Simulation summary

r2SCAN predicts that an O atom (bonded to 1 In and 2 Ga; 3.19 Å from the defect) at an O vacancy holding one H (charge +1; as H on metal; the missing O was bonded to 2 In and 2 Zn; nearest metals In at 2.0 Å, Zn at 2.2 Å, Zn at 2.2 Å, In at 2.6 Å and Zn at 3.2 Å) in amorphous-phase InGaZnO4 (remark: such values missed their lab check; a learned potential made the glass; the sign means little, as η is near 1) has a quadrupole coupling C_Q of ¹⁷O of 4.77 MHz and a field-gradient asymmetry η of 0.98.
HSEsol predicts that B on Si's site next to interstitial H in α-quartz SiO2 in P3221 (in its lowest form at each charge) (remark: not checked against measurements) has a relaxation volume (charge +1, Fermi level at the valence band top) of -14.7 Å³ and a relaxation volume (charge +1, Fermi level at the conduction band bottom) of 2.0 Å³.